[EAM (force field)] Fe2Co3Pd3 in P3m1 (remark: without LO-TO splitting): top optical phonon = 286 cm⁻¹
[PBEsol] Ti2NbMo3 in No. 38 (remark: without LO-TO splitting): top optical phonon = 281 cm⁻¹